First-principles data

β-gallium oxide [C2/m], F_O–v_Ga, Ga site with 4 O neighbours at a mean 1.84 Å and O site with 3 Ga neighbours at a mean 1.91 Å, magnetic moment 1 μ_B at q = -1 and 0 μ_B at q = -2, metastable configuration at q = -1 by r²SCAN (remark: the host also self-traps holes; from an extrapolated curve; such barriers missed their lab check, and real ones can be far lower) -> ΔEb for hole capture, q = -2 (classical, from potential energy curves along the configuration coordinate) 0.02 eV, nonradiative hole capture barrier in the Marcus approximation, charge state -2 before capture 0.00 eV
wurtzite gallium nitride [P6₃mc], In_Ga–Zn_Ga, total magnetization (μB): 1 for q = 0, 0 for q = -1 by DD-r2SCAN (remark: such barriers missed their lab check, and real ones can be far lower) -> electron capture barrier Eb (classical, CCD, initial charge state q = 0) 1.57 eV
beta-Si3N4 [P63/m], B on Si's site next to O on N's site, on the N site with 3 Si neighbours at a mean 1.74 Å, net spin 1 μB at charge -1 and 0 μB at charge -2, in a metastable form at charge -2 by r²SCAN (remark: one charge is never the lowest (negative U); the pair isn't bound at some charges; from an extrapolated curve; such barriers missed their lab check, and real ones can be far lower) -> ΔEb for hole capture, q = -2 (classical, from potential energy curves along the configuration coordinate) 1.67 eV
diamond cubic Si [Fd-3m], Ge on Si's site next to Se on Si's site, net spin 0 μB at charge +2 and 1 μB at charge +1 by DD-r2SCAN (remark: such barriers missed their lab check, and real ones can be far lower) -> ΔEb for hole capture, q = +1 (classical, from potential energy curves along the configuration coordinate) 1.89 eV, nonradiative hole capture barrier in the Marcus approximation, charge state +1 before capture 1.79 eV
HZO (HfZrO₄) [Pc], Ge_Hf center, total magnetization (μB): 1 for q = -1, 0 for q = -2 by HISS (remark: one charge is never the lowest (negative U); the host also self-traps holes; such barriers missed their lab check, and real ones can be far lower) -> ΔEb for hole capture, q = -2 (classical, from potential energy curves along the configuration coordinate) 1.85 eV, nonradiative hole capture barrier in the Marcus approximation, charge state -2 before capture 1.48 eV
anatase titanium dioxide, N_O center, M_tot = 0 μ_B at q = +1, M_tot = 1 μ_B at q = 0, metastable state at q = +1 by r²SCAN (remark: one charge is never the lowest (negative U); a lower electronic state was found; such barriers missed their lab check, and real ones can be far lower) -> electron capture barrier Eb (classical, CCD, initial charge state q = +1) 0.80 eV, activation barrier for capture of an electron at charge +1, Marcus model 1.33 eV
α-quartz silica [P3₂21], F_O–Hᵢ, M_tot = 0 μ_B at q = +2, M_tot = 1 μ_B at q = +1, metastable state at q = +1 by r²SCAN (remark: one charge is never the lowest (negative U); the pair isn't bound at some charges; the carrier changes its orbital on the way; one vibration describes it poorly; from an extrapolated curve; such barriers missed their lab check, and real ones can be far lower) -> electron capture barrier Eb (classical, CCD, initial charge state q = +2) 0.03 eV, activation barrier for capture of an electron at charge +2, Marcus model 0.00 eV, ΔEb for hole capture, q = +1 (classical, from potential energy curves along the configuration coordinate) 0.01 eV, nonradiative hole capture barrier in the Marcus approximation, charge state +1 before capture 0.07 eV
α-alumina [R3̄c], La_Al center, total magnetization (μB): 1 for q = +1, 0 for q = 0 by DD-r2SCAN (remark: the carrier changes its orbital on the way; from an extrapolated curve; such barriers missed their lab check, and real ones can be far lower) -> ΔEb for hole capture, q = 0 (classical, from potential energy curves along the configuration coordinate) 0.02 eV
4H-silicon carbide [P6₃mc], Al_Si–v_C, h site of Si, k site of C, net magnetization 0 μB in the -1 charge state and 1 μB in the -2 charge state, -1 charge state in a metastable structure by HSE06 (remark: the spin is unsure; a lower electronic state was found; such barriers missed their lab check, and real ones can be far lower) -> electron capture barrier Eb (classical, CCD, initial charge state q = -1) 0.09 eV, activation barrier for capture of an electron at charge -1, Marcus model 0.09 eV
wurtzite AlN [P63mc], vacancy of Al next to a vacancy of N, net spin 0 μB at charge 0 and 1 μB at charge -1 by HSE06 (remark: a lower electronic state was found; such barriers missed their lab check, and real ones can be far lower) -> electron capture barrier Eb (classical, CCD, initial charge state q = 0) 0.82 eV, activation barrier for capture of an electron at charge 0, Marcus model 0.66 eV
cubic cadmium telluride, v_Cd center, total magnetization (μB): 0 for q = 0, 1 for q = -1 by HISS (remark: one charge is never the lowest (negative U); one vibration describes it poorly; such barriers missed their lab check, and real ones can be far lower) -> electron capture barrier Eb (classical, CCD, initial charge state q = 0) 0.10 eV
hexagonal La2O3 [P-3m1], C on O's site, net spin 1 μB at charge +1 and 2 μB at charge 0, in a metastable form at charge +1 by DD-r2SCAN (remark: one charge is never the lowest (negative U); a lower electronic state was found; the host also self-traps holes; such barriers missed their lab check, and real ones can be far lower) -> ΔEb for hole capture, q = 0 (classical, from potential energy curves along the configuration coordinate) 0.84 eV, nonradiative hole capture barrier in the Marcus approximation, charge state 0 before capture 0.72 eV
bixbyite indium oxide [Ia3̄], Mg_In–v_In, at In sites with 6 O neighbors (average 2.18 Å) and 6 O neighbors (average 2.19 Å), spin moment 3 μB in the +1 charge state and 2 μB in the 0 charge state by r²SCAN (remark: the same atoms are lower as another defect; the host also self-traps holes; such barriers missed their lab check, and real ones can be far lower) -> ΔEb for hole capture, q = 0 (classical, from potential energy curves along the configuration coordinate) 0.01 eV, nonradiative hole capture barrier in the Marcus approximation, charge state 0 before capture 0.02 eV
polar orthorhombic hafnium oxide [Pca2₁], W_Hf center, total magnetization (μB): 1 for q = +1, 2 for q = 0 by HSE06 (remark: from an extrapolated curve; such barriers missed their lab check, and real ones can be far lower) -> ΔEb for hole capture, q = 0 (classical, from potential energy curves along the configuration coordinate) 1.75 eV